Task: estimate the r2SCAN with HSE06 band edges result for a Si_Al center in titanite-type AlCaO5Ta (remark: further charges may be stable).
Answer: transition level above valence band (+1/0) 4.82 eV and transition level below conduction band (+1/0) 0.73 eV

Q: What does HSE06 give for Ba_Hf-Sn_Hf in monoclinic HfO2 (remark: some electrons of Ba_Hf–Sn_Hf(-4) may be the host's own; the host may rearrange around Ba_Hf–Sn_Hf(-4))?
A: The transition level above valence band (-2/-4) is 4.96 eV and the transition level below conduction band (-2/-4) is 0.73 eV.